Calculated properties

HSE predicts that Ba4Pt (space group Pm-3m) has an isotropic Poisson ratio (VRH) of 0.247, a longitudinal wave speed cL in a polycrystal of 2.560 km s⁻¹, a speed of sound (shear waves, polycrystal) of 1.484 km s⁻¹ and a Debye temperature derived from elastic moduli of 130.9 K.
GGA-PBEsol gives V3W5 (space group Im-3m) an isotropic Poisson ratio (VRH) of 0.329, a longitudinal wave speed cL in a polycrystal of 5.284 km s⁻¹, a speed of sound (shear waves, polycrystal) of 2.667 km s⁻¹ and a Debye temperature derived from elastic moduli of 364.0 K.
GGA-PBEsol predicts that cubic Mg6HfO8 (space group Fm-3m, #225) has an isotropic Poisson ratio (VRH) of 0.211, a longitudinal wave speed cL in a polycrystal of 7.320 km s⁻¹, a speed of sound (shear waves, polycrystal) of 4.428 km s⁻¹ and a Debye temperature derived from elastic moduli of 665.6 K.
GGA-PBEsol predicts that Ca6ZrO8 (space group Fm-3m) has an isotropic Poisson ratio (VRH) of 0.225, a longitudinal wave speed cL in a polycrystal of 7.524 km s⁻¹, a speed of sound (shear waves, polycrystal) of 4.481 km s⁻¹ and a Debye temperature derived from elastic moduli of 609.5 K.